Computed values

According to r²SCAN, Lu$_7$ThV$_8$O$_{24}$ (space group Pm) has a bulk modulus of 201 GPa.

At the r²SCAN level, LiRuO$_3$ (space group R$\bar{3}$) shows a calculated density of 4.91 g/cc, an energy relative to competing phases of 26 meV/atom and a cohesion energy of 4.73 eV per atom.

According to r²SCAN, Sn4Os3O14 (space group Pnnm) has a formation energy of -1.49 eV per atom.

At the r²SCAN level, V$_{15}$OsB$_{16}$ (space group Pmm2) shows a formation energy of -0.87 eV per atom.

According to r²SCAN, CaLuCuS$_3$ (space group Pnma) has a formation energy of -1.87 eV per atom.

At the r²SCAN level, Ti$_5$ON$_3$ (space group R3m) shows a magnetic moment per atom of 0.00 μB per atom.

At the r²SCAN level, LiAuGa$_2$O$_4$ (space group P$\bar{3}$m1) shows a shear modulus μ of 67 GPa and a modulus of elasticity of 177 GPa.

According to r²SCAN, HfZr$_2$As$_3$ (space group I4/mmm) has a magnetic moment per atom of 0.00 μB per atom.

At the HSE06 level, ordered NaTa$_{0.5}$Nb$_{0.5}$SeS (space group P$\bar{6}$m2) shows a V/N of 18.8 Å³/atom.

According to r²SCAN, Sc$_3$Mn$_4$Fe$_{14}$In$_4$Sn$_{14}$ (space group Amm2) has a formation energy of -0.10 eV per atom.

At the r²SCAN level, Eu$_2$B$_2$O$_5$ (space group P2$_1$/c) shows a calculated density of 5.56 g/cc, an energy relative to competing phases of 44 meV/atom and a cohesion energy of 6.39 eV per atom.

At the r²SCAN level, RaHf$_8$C$_2$N$_8$ (space group Pm) (no spin) shows a V/N of 14.0 Å³/atom.

According to r2SCAN+U, CuCoO$_2$ delafossite has a bulk modulus of 201 GPa.

According to r²SCAN, Y16Bi16H (space group P-4m2) (no spin) has a formation energy of -1.06 eV per atom.

At the r2SCAN+rVV10 level, TlInGe4Se6S4 (space group I-4) shows a calculated density of 3.75 g/cc and a cohesion energy of 3.46 eV per atom.

According to r²SCAN, a (20$\bar{2}$3)-oriented surface of dhcp La (space group P6$_3$/mmc) has a surface energy of 0.78 J m-2.

At the r²SCAN level, Co$_5$ZnGa$_4$ (space group P4/mmm) shows a calculated density of 9.07 g/cc, an energy relative to competing phases of 19 meV/atom, a cohesion energy of 3.79 eV per atom and a D(E$_F$) of 0.28 per eV per atom.

At the HSE06 level, Zr2N2Te (space group I4/mmm) shows a theoretical minimum direct energy gap of 1.85 eV, a theoretical electronic band gap E$_g$ with SOC included of 0.33 eV, a calculated density of 6.49 g/cc and an energy relative to competing phases of 65 meV/atom.

According to a learned potential, on a structure that the potential relaxed and DFT didn't, Ru$_3$PbSi$_2$ (space group I4/mmm) has a volume of the MLFF-optimized structure without DFT optimization of 15.20 Å³/atom, a MLFF formation energy E$_{form}$ of the MLFF-optimised structure without DFT re-optimisation of -0.209 eV per atom and an energy relative to competing phases from a machine-learning potential, on a geometry optimized with the potential but not with DFT of 228 meV/atom.

According to r2SCAN+rVV10, a neutral Ag-site vacancy in Ag$_3$AuSe$_2$ (space group I4$_1$32) (Ag-rich) has an E$_{form}$ of 0.48 eV.

According to r²SCAN, Ba$_2$AlNbO$_6$ (space group Fm$\bar{3}$m) has a static k value of 28.0.

According to r²SCAN, LiMgNi3Al2 (space group I4mm) has a formation energy of -0.40 eV per atom.

According to r²SCAN, V$_4$Cr$_2$Tc$_3$ (space group P$\bar{3}$m1) has a magnetic moment per atom of 0.00 μB per atom.

According to r²SCAN, a (001)-oriented surface of La$_4$Zn$_2$O (space group I4/mmm) (remark: on (001), N next to La, H to La and Zn) has a r2SCAN E$_{act}$ for NH$_3$_ads dissociation of 0.79 eV, an energy barrier for dissociating gaseous NH$_3$ on the surface (r²SCAN) of 0.06 eV, a r2SCAN dissociative adsorption energy of NH$_3$ (adjacent fragments) of -1.28 eV and a r2SCAN transition-state energy for NH$_3$ dissociation of 0.06 eV.